Q: What does r²SCAN give for antimony-doped Si$_{3}$Ge (P-4m2) containing 3.8×10²⁰ cm⁻³ of substitutional Sb_Si (1.04% of that sublattice) (ordered alloy, neutral dopant supercell, mm2 site bonded to 2 Si and 2 Ge, cell not relaxed after doping (undoped r2SCAN lattice)) (remark: not checked against measurements; another form is close in energy, and other methods may prefer it)?
A: The change from spin-orbit coupling in the Fermi level's depth in the band (undoped host with as many electrons in rigid bands) is -0.001 eV.